## MoPb2 in P6_222, hexagonal
LDA results
remark: doubtful: it includes the strain energy of another functional's geometry
enthalpy of formation: 0.65 eV/atom

## HfTiSe2Te2 in Pm, monoclinic
PET-OMat-S (machine-learned potential) results
remark: doubtful: it includes the strain energy of another functional's geometry
enthalpy of formation: -0.98 eV/atom

## YNbO4 in P2/c
MACE-MPA-0+D3(BJ) (machine-learned potential) results
enthalpy of formation: -3.31 eV/atom

## Cd5S2SeTe2 in R3m, rhombohedral
SevenNet-l3i5 (machine-learned potential) results
enthalpy of formation: -0.54 eV/atom

## Ga3Al2As5 in Imm2, orthorhombic
PBE results
enthalpy of formation: -0.40 eV/atom

## Pt3CoSi4 in P2_1/m, monoclinic
SevenNet-0 (machine-learned potential) results
enthalpy of formation: -0.66 eV/atom

## Mg2CdZn3S3Se3 in P31m, trigonal
PET-OMAD-S (machine-learned potential) results
enthalpy of formation: -0.86 eV/atom

## MgZn2S2Se in I-4m2, tetragonal
PET-OMat-S (machine-learned potential) results
enthalpy of formation: -0.97 eV/atom